Q: What does vdW-DF-C09 give for RhPd6Pt2 (space group Immm) (remark: doubtful: it includes the strain energy of another functional's geometry)?
A: The ΔE_mix vs. I4/mmm RhPt8 and I4/mmm RhPd8 is -10.15 meV atom⁻¹.